[PBE0-D3(BJ)/SMD//B3LYP-D4] Si–Si bond rupture in aqueous medium with OH⁻ as the etching species (silicon represented by the cluster SiH(SiH3)2–SiH3), 4 additional explicit H₂O, etchant at 1 mol L⁻¹, associative reaction path (remark: this method missed its lab check; the change with temperature is unreliable): log10 of the Eyring rate per bond in s⁻¹ (80 °C, 1 mol/L of etchant) = 2.1
[ωB97M-V/C-PCM//B3LYP-D4] the aqueous cleavage of the Si-C bond of Si(OH)2F-CH2SiH3 (a cluster model of SiC or SiCO) by water (helped by ethylenediamine), 3 further explicit waters, etchant at 1 mol/L, associative path (remark: this method missed its lab check; the change with temperature is unreliable): log10 of the Eyring rate per bond in s⁻¹ (80 °C, 1 mol/L of etchant) = -7.2